First-principles data

Compound  Case  Method  Remark  Effective Hubbard correlation energy U of the defect at charge +1 [eV]
an O vacancy near the interface of nitrided SiO2 on the polar faces of 4H-SiC  5.4 Å into the amorphous SiO2 from interface 2, the C face, (000-1), of 4H-SiC against nitrided SiO2, at a site bonded to 2 Si  HISS  one site in one model; a lower state of another sort isn't counted; not converged with the cell's size; the same calculation in HSE06 missed its lab check  -0.29